Relaxed structures from a DFT study of P on Te's site next to a vacancy of Te in CdTe (F-43m)

They can include metastable forms, forms that only their symmetry keeps from distorting, and reference structures, such as a clean host or a free molecule. Many lattices were held, and may come from another functional. Learned potentials proposed many of the starting structures, and made any amorphous part.

A supercell with the defect (32 Cd, 1 P and 30 Te atoms, charge +1), relaxed in r2SCAN:
63
Lattice="0 0 13.1147 0 13.1149 0 -13.1149 0 0" pbc="T T T"
Cd -9.806 3.312 -0.001
Cd -9.759 9.829 0.001
Cd -6.427 6.695 0.205
Te -4.966 1.668 1.58
Te -8.181 4.934 1.627
Te -11.447 8.149 1.589
Te -11.442 1.664 1.692
Te -1.683 4.949 1.656
P -4.97 8.14 1.678
Te -8.153 11.427 1.667
Cd -3.489 6.672 3.068
Cd -6.438 9.623 3.071
Cd -6.593 3.313 3.289
Cd -0.034 3.348 3.26
Cd -9.806 6.529 3.291
Cd -9.769 13.083 3.261
Cd -3.72 0.385 3.68
Cd -12.734 9.398 3.691
Te -8.195 1.627 4.928
Te -1.612 1.659 4.942
Te -11.485 4.917 4.927
Te -4.905 4.936 4.884
Te -1.736 8.123 4.904
Te -8.175 8.207 4.886
Te -4.983 11.38 4.902
Te -11.446 11.499 4.949
Cd -6.575 6.543 6.527
Cd -9.84 3.281 6.559
Cd -3.309 3.317 6.562
Cd -0.034 6.546 6.562
Cd -9.8 9.806 6.568
Cd -3.291 9.83 6.573
Cd -6.578 13.08 6.561
Cd -0.019 13.102 6.597
Te -11.48 1.629 8.202
Te -4.934 1.632 8.188
Te -8.201 4.913 8.193
Te -1.664 4.924 8.208
Te -11.481 8.179 8.195
Te -4.932 8.18 8.194
Te -8.186 11.446 8.213
Te -1.652 11.459 8.195
Cd -6.564 3.296 9.841
Cd -0.011 3.301 9.806
Cd -9.823 6.557 9.844
Cd -0.036 9.81 9.803
Cd -9.819 13.103 9.808
Cd -3.317 13.081 9.798
Cd -3.307 6.55 9.852
Cd -6.572 9.803 9.858
Te -1.705 1.664 11.441
Te -8.206 1.631 11.471
Te -11.481 4.905 11.473
Te -4.971 4.957 11.504
Te -8.162 8.14 11.516
Te -1.663 8.208 11.501
Te -11.447 11.413 11.452
Te -4.902 11.446 11.499
Cd -12.714 0.41 12.701
Cd -3.815 9.3 12.96
Cd -3.296 3.36 13.102
Cd -0.047 6.512 13.093
Cd -6.608 13.069 13.089

A supercell with the defect (32 Cd, 1 P and 30 Te atoms, charge +1), relaxed in HSE06:
63
Lattice="0 0 13.1147 0 13.1149 0 -13.1149 0 0" pbc="T T T"
Cd -9.763 9.829 0.001
Cd -6.43 6.689 0.197
Te -4.966 1.667 1.583
Te -8.183 4.932 1.627
Te -11.448 8.149 1.591
Te -11.442 1.665 1.691
Te -1.683 4.948 1.656
P -4.975 8.137 1.676
Te -8.157 11.428 1.665
Cd -3.486 6.675 3.07
Cd -6.438 9.628 3.074
Cd -6.594 3.314 3.289
Cd -0.034 3.346 3.262
Cd -9.805 6.527 3.291
Cd -9.771 13.082 3.263
Cd -3.71 0.377 3.672
Cd -12.74 9.409 3.682
Te -8.196 1.627 4.927
Te -1.614 1.66 4.943
Te -11.485 4.916 4.926
Te -4.907 4.936 4.884
Te -1.731 8.125 4.906
Te -8.176 8.206 4.887
Te -4.982 11.384 4.905
Te -11.446 11.498 4.949
Cd -6.574 6.544 6.529
Cd -9.839 3.28 6.559
Cd -3.311 3.319 6.564
Cd -0.031 6.544 6.564
Cd -9.799 9.804 6.569
Cd -3.287 9.831 6.571
Cd -6.579 13.082 6.563
Cd -0.018 13.102 6.596
Te -11.48 1.63 8.2
Te -4.932 1.631 8.19
Te -8.201 4.913 8.194
Te -1.663 4.923 8.207
Te -11.483 8.181 8.196
Te -4.93 8.182 8.192
Te -8.188 11.448 8.211
Te -1.652 11.46 8.196
Cd -6.563 3.295 9.842
Cd -0.008 3.302 9.806
Cd -3.307 6.546 9.848
Cd -9.824 6.557 9.844
Cd -0.037 9.811 9.807
Cd -9.818 13.106 9.807
Cd -3.315 13.08 9.801
Cd -6.574 9.804 9.853
Te -1.701 1.663 11.44
Te -8.205 1.63 11.471
Te -11.482 4.907 11.473
Te -4.965 4.952 11.503
Te -8.165 8.145 11.513
Te -1.664 8.205 11.499
Te -11.448 11.416 11.451
Te -4.907 11.447 11.496
Cd -12.721 0.401 12.711
Cd -3.811 9.305 12.963
Cd -9.805 3.313 13.112
Cd -3.293 3.354 13.105
Cd -0.047 6.513 13.096
Cd -6.607 13.069 13.092

A supercell with the defect (32 Cd, 1 P and 30 Te atoms, charge +1), relaxed in PBEsol:
63
Lattice="0 0 13.1147 0 13.1149 0 -13.1149 0 0" pbc="T T T"
Cd -9.765 9.829 0.004
Cd -6.437 6.685 0.192
Te -4.979 1.678 1.585
Te -8.181 4.934 1.627
Te -11.436 8.135 1.597
Te -11.432 1.675 1.688
Te -1.686 4.949 1.655
P -4.985 8.128 1.671
Te -8.155 11.426 1.667
Cd -3.485 6.674 3.068
Cd -6.439 9.628 3.072
Cd -6.598 3.318 3.294
Cd -0.036 3.347 3.26
Cd -9.8 6.523 3.298
Cd -9.774 13.082 3.262
Cd -3.741 0.409 3.702
Cd -12.71 9.378 3.714
Te -8.198 1.628 4.928
Te -11.483 4.913 4.928
Te -4.909 4.941 4.884
Te -1.731 8.114 4.914
Te -8.169 8.203 4.888
Te -4.991 11.385 4.912
Te -1.617 1.671 4.955
Te -11.432 11.493 4.964
Cd -6.574 6.543 6.531
Cd -9.839 3.281 6.559
Cd -3.316 3.324 6.566
Cd -0.026 6.543 6.567
Cd -9.793 9.797 6.574
Cd -3.288 9.832 6.57
Cd -6.581 13.086 6.564
Cd -0.019 13.101 6.595
Te -11.478 1.63 8.198
Te -4.935 1.634 8.191
Te -8.2 4.913 8.195
Te -1.662 4.924 8.205
Te -11.479 8.178 8.201
Te -4.931 8.18 8.191
Te -8.186 11.448 8.21
Te -1.653 11.459 8.197
Cd -6.565 3.295 9.841
Cd -0.004 3.307 9.801
Cd -3.309 6.543 9.843
Cd -9.824 6.555 9.845
Cd -6.58 9.8 9.848
Cd -0.037 9.813 9.807
Cd -9.813 13.109 9.804
Cd -3.317 13.081 9.8
Te -1.7 1.676 11.427
Te -11.436 11.418 11.442
Te -8.203 1.632 11.471
Te -11.48 4.909 11.474
Te -4.968 4.953 11.502
Te -8.165 8.142 11.514
Te -1.668 8.195 11.491
Te -4.918 11.442 11.486
Cd -12.691 0.434 12.676
Cd -3.84 9.278 12.934
Cd -9.803 3.316 13.11
Cd -3.295 3.354 13.103
Cd -0.048 6.515 13.097
Cd -6.607 13.068 13.092

A supercell with the defect (32 Cd, 1 P and 30 Te atoms, charge +1), relaxed in RPBE:
63
Lattice="0 0 13.1147 0 13.1149 0 -13.1149 0 0" pbc="T T T"
Cd -9.821 3.296 0.013
Cd -9.745 9.828 0.003
Cd -6.414 6.705 0.204
Te -4.954 1.655 1.561
Te -8.18 4.936 1.62
Te -11.463 8.165 1.571
Te -11.46 1.645 1.708
Te -1.683 4.953 1.663
P -4.96 8.15 1.691
Te -8.145 11.427 1.676
Cd -3.488 6.667 3.078
Cd -6.439 9.624 3.086
Cd -6.581 3.303 3.277
Cd -0.031 3.351 3.265
Cd -9.818 6.543 3.278
Cd -9.764 13.085 3.266
Cd -3.654 0.318 3.603
Cd -12.805 9.468 3.615
Te -8.189 1.629 4.929
Te -1.602 1.641 4.924
Te -11.483 4.924 4.927
Te -4.9 4.93 4.883
Te -1.749 8.137 4.888
Te -8.181 8.212 4.886
Te -4.968 11.37 4.889
Te -11.464 11.51 4.93
Cd -6.572 6.545 6.522
Cd -6.569 13.069 6.55
Cd -9.841 3.281 6.558
Cd -3.294 3.304 6.551
Cd -0.043 6.558 6.55
Cd -9.814 9.818 6.557
Cd -3.286 9.834 6.579
Cd -0.014 13.106 6.6
Te -11.478 1.629 8.207
Te -4.938 1.635 8.179
Te -8.2 4.916 8.192
Te -1.663 4.924 8.21
Te -11.481 8.179 8.19
Te -4.929 8.181 8.195
Te -8.186 11.444 8.216
Te -1.648 11.463 8.2
Cd -6.566 3.293 9.84
Cd -0.022 3.284 9.819
Cd -9.828 6.556 9.844
Cd -0.029 9.808 9.801
Cd -9.835 13.089 9.822
Cd -3.324 13.088 9.791
Cd -3.294 6.565 9.864
Cd -6.557 9.811 9.871
Te -8.215 1.63 11.469
Te -1.721 1.65 11.458
Te -11.48 4.896 11.473
Te -4.976 4.965 11.5
Te -8.155 8.134 11.514
Te -1.653 8.231 11.519
Te -11.461 11.397 11.475
Te -4.879 11.454 11.516
Cd -12.788 0.339 12.771
Cd -3.753 9.361 13.03
Cd -3.298 3.372 13.101
Cd -0.046 6.504 13.086
Cd -6.614 13.068 13.08
